We ran HSE06 on r2SCAN geometries on a single interstitial Ge atom in a-Si$_{3}$N$_{4}$ (+2 charge state, Fermi level at the middle of the gap, averaged over supercells using the most stable site in each) (remark: not checked against measurements; a learned potential made the glass; the guest binds to a flaw of the glass in some cells) and found that its solution energy with a gas-phase Ge atom as reference is -1.07 eV.
When Ru$_{i}$ in tetragonal Mo2 N1 (I4$_{1}$/amd, No. 141) is calculated with DFT-r2SCAN (remark: not checked against measurements; the host's order may not be its lowest; the perfect host can distort, which makes this less sure; a lower, rearranged form of the interstitial may be missing; a lower, disordered structure isn't counted), the impurity formation energy of Ru with μ_Ru = E$_{bulk}$(Ru) is 5.04 eV.
When Fe$_{Ti}$ in orthorhombic Si2 Ti1 (Fddd, No. 70) (element-rich limits at μ$_{i}$ = μ$_{i}$(pure element) or where a vacancy formation energy reaches zero, other compounds neglected) is calculated with optB86b-vdW on r2SCAN geometries (remark: not checked against measurements), the dissolution energy of Fe from bulk Fe (Ti-rich) is 1.47 eV and the dissolution energy of Fe from bulk Fe (Si-rich) is -0.18 eV.
When one Kr atom in amorphous silicon oxycarbide with 9% C and no H (modelled as Si42C10O64) (at one cell's lowest site, centred 3.48 Å from the nearest atom of the undisturbed glass, closest contact Kr to O 3.49 Å) is calculated with PBE0-D3(BJ) on r2SCAN+rVV10 geometries (remark: not checked against measurements; the glass is a bond-switching model), the E$_{sol}$ (vs. free gas, < 0 if bound) is -0.36 eV.
When Ru$_{Mo}$ in cubic Mo (Im$\bar{3}$m, No. 229) is calculated with optB86b-vdW on r2SCAN geometries (remark: not checked against measurements), the impurity formation energy of Ru with μ_Ru = E$_{bulk}$(Ru) is 0.59 eV.
We ran r2SCAN+rVV10 on rescaled r2SCAN geometries on F bound to the Co vacancy in cubic Al1 Co1 (Pm$\bar{3}$m, No. 221) (F with 1 Co and 4 Al neighbors, incl. Co vacancy formation, μ_F from HF with H$_{2}$ as product, μ_Co from pure Co) (remark: not checked against measurements; run without spin, though r2SCAN would give the crystal moments) and found that its energy of solution ΔE$_{sol}$ (ZPE not included) is 2.42 eV and its solution energy with zero-point vibrational energy (ZPVE) evaluated at the r2SCAN level is 2.34 eV.
We ran DFT-r2SCAN on an extra La atom in amorphous SiOₓ with x = 1.5 (charge +1, Fermi level at mid-gap, mean over cells' lowest sites) (remark: not checked against measurements; the glass is a bond-switching model) and found that its solution energy with bulk lanthanum as the reference state is -0.67 eV and its solution energy with a gas-phase La atom as reference is -4.60 eV.
When molybdenum interstitial in hydrogenated silicon nitride glass (SiN:H), 20 at.% hydrogen (+3 charge state, Fermi level at the middle of the gap, averaged over supercells using the most stable site in each) is calculated with HSE06 on r2SCAN geometries (remark: not checked against measurements; the glass is a bond-switching model; the guest binds to a flaw of the glass in some cells), the solution energy with a gas-phase Mo atom as reference is -0.17 eV.
When B bound to the Ta vacancy in hexagonal N1 Ta1 (P$\bar{6}$m2, No. 187) (B coordinated by 2 N, vacancy formation energy included, referenced to α-rhombohedral B and elemental Ta) is calculated with PBEsol on rescaled r2SCAN geometries (remark: not checked against measurements), the energy of solution ΔE$_{sol}$ (ZPE not included) is 5.05 eV.
We ran RPBE on r2SCAN geometries on Cu$_{Nb}$ in trigonal N1 Nb2 (P$\bar{3}$1m, No. 162) (remark: not checked against measurements) and found that its solution energy of Cu relative to bulk Cu and bulk Nb is 2.45 eV.
We ran r2SCAN on r2SCAN+rVV10 geometries on one Ne atom in amorphous Si3N4 (at one cell's lowest site, centred 2.59 Å from the nearest atom of the undisturbed glass, closest contact Ne to N 2.63 Å) (remark: not checked against measurements; a learned potential made the glass) and found that its E$_{sol}$ (vs. free gas, < 0 if bound) is 0.28 eV.
We ran optB86b-vdW on r2SCAN geometries on Ru$_{C}$ in orthorhombic C1 Mo2 (Pbcn, No. 60) (element-rich limits at μ$_{i}$ = μ$_{i}$(pure element) or where a vacancy formation energy reaches zero, other compounds neglected) (remark: not checked against measurements) and found that its dissolution energy of Ru from bulk Ru (Mo-rich) is 4.58 eV and its dissolution energy of Ru from bulk Ru (C-rich) is 5.14 eV.
We ran DD-PBE0 on r2SCAN geometries on a single interstitial La atom in a-Al$_{2}$O$_{3}$ (+1 charge state, Fermi level at the middle of the gap, averaged over supercells using the most stable site in each) (remark: not checked against measurements; a learned potential made the glass) and found that its solution energy with a gas-phase La atom as reference is -5.30 eV.
We ran DFT-r2SCAN on Cu on W's site in W2N (I41/amd) (remark: not checked against measurements; the host's order may not be its lowest; the ideal crystal is unstable in this method) and found that its solution energy of Cu relative to bulk Cu and bulk W is 0.41 eV.
When Na$_{i}$ in tetragonal Si2 W1 (I4/mmm, No. 139) is calculated with RPBE on r2SCAN geometries (remark: not checked against measurements; may not be converged with the cell's size; it pushes an atom of Si off its site), the impurity formation energy of Na with μ_Na = E$_{bulk}$(Na) is 8.06 eV.
When one H2O molecule in amorphous hydrogenated silicon with 10 at.% hydrogen content (simulated as H$_{12}$Si$_{108}$) (deepest energy well in a single cell, centered 2.66 Å from the closest atom of the undisturbed matrix, with a closest H–H contact of 1.77 Å) is calculated with rev-vdW-DF2 on r2SCAN+rVV10 geometries (remark: not checked against measurements; a learned potential made the glass; bonds of the glass change; for the intact gas, which may also react with the glass), the E$_{sol}$ (vs. free gas, < 0 if bound) is -0.57 eV.
We ran r2SCAN on r2SCAN+rVV10 geometries on one Ar atom in normal-density amorphous SiO$_{2}$ generated by bond switching (lowest-energy site in one cell, centered 2.89 Å from the nearest atom of the pristine glass, shortest contact Ar–O 2.98 Å) (remark: not checked against measurements; the glass is a bond-switching model) and found that its E$_{sol}$ (vs. free gas, < 0 if bound) is 0.03 eV.
When one H2O molecule in amorphous SiO$_{2}$ with one OH group per six Si atoms (Si$_{36}$O$_{75}$H$_{6}$ model) (lowest-energy site in one cell, centered 2.35 Å from the nearest atom of the pristine glass, shortest contact O–H 1.59 Å) is calculated with rev-vdW-DF2 on r2SCAN+rVV10 geometries (remark: not checked against measurements; the glass is a bond-switching model), the E$_{sol}$ (vs. free gas, < 0 if bound) is -0.73 eV.
We ran PBEsol on r2SCAN geometries on an extra Ni atom in hydrogenated amorphous silicon carbonitride (SiCN:H) with 39% H (charge -1, Fermi level at mid-gap, mean over cells' lowest sites) (remark: not checked against measurements; the glass is a bond-switching model) and found that its solution energy with bulk nickel as the reference state is 2.23 eV and its solution energy with a gas-phase Ni atom as reference is -3.22 eV.
When interstitial H in W (Pm-3n) (most stable site, H next to 4 W, H taken from H2 gas) is calculated with DFT-r2SCAN, the energy of solution ΔE$_{sol}$ (ZPE not included) is 0.53 eV and the dissolution energy including zero-point vibrational energy is 0.63 eV.
We ran DFT-r2SCAN on a single interstitial Cu atom in a-ZrO$_{2}$ (+2 charge state, Fermi level at the middle of the gap, averaged over supercells using the most stable site in each) (remark: not checked against measurements; a learned potential made the glass) and found that its solution energy with bulk copper as the reference state is 0.60 eV and its solution energy with a gas-phase Cu atom as reference is -3.30 eV.
When one Ne atom in Si$_{22}$C$_{22}$O$_{33}$H$_{66}$ model of organosilicate glass (SiCOH) with a methyl-to-silicon ratio of 1 (lowest-energy site in one cell, centered 2.37 Å from the nearest atom of the pristine glass, shortest contact Ne–H 2.54 Å) is calculated with PBE0-D3(BJ) on r2SCAN+rVV10 geometries (remark: not checked against measurements; the glass is a bond-switching model), the E$_{sol}$ (vs. free gas, < 0 if bound) is -0.06 eV.
When one H2 molecule in hydrogenated amorphous carbon (a-C:H) with 36% H (modelled as C96H54) (at one cell's lowest site, centred 2.39 Å from the nearest atom of the undisturbed glass, closest contact H to H 2.29 Å) is calculated with r2SCAN+rVV10 (remark: not checked against measurements; the glass is a bond-switching model), the E$_{sol}$ (vs. free gas, < 0 if bound) is -0.05 eV and the ΔZPE of dissolution is 0.08 eV.
We ran RPBE on r2SCAN geometries on Ru$_{Cu}$ in tetragonal Al2 Cu1 (I4/mcm, No. 140) (element-rich limits at μ$_{i}$ = μ$_{i}$(pure element) or where a vacancy formation energy reaches zero, other compounds neglected) (remark: not checked against measurements) and found that its dissolution energy of Ru from bulk Ru (Cu-rich) is -0.85 eV and its dissolution energy of Ru from bulk Ru (Al-rich) is -1.30 eV.